DFT results

## Ta2CrC2 [R-3m], no spin
DFT-LDA results
DOS within ~0.4 eV of EF: 0.847 states/eV per atom